crystal	case	method	remark	initial-state chemical shift of the O 1s binding energy from its mean in the defect-free film [eV]	O 1s binding energy shift in the initial-state approximation, relative to the same atom without the defect [eV]
amorphous InGaZnO4	O atom (bonded to 2 In, 1 Ga and 1 Zn; 2.94 Å from the defect) at an O vacancy holding one H (charge +1; as H on metal; the missing O was bonded to 3 In and 1 Zn; nearest metals Zn at 2.1 Å, In at 2.1 Å, In at 2.6 Å, In at 2.8 Å and Ga at 3.0 Å)	DFT (r2SCAN)	not checked against measurements; a learned potential made the glass; the structure isn't a minimum in HSE06; without the cell's charged background, about 0.2 eV higher per unit of positive charge; with the core hole its sign may differ	0.47	0.00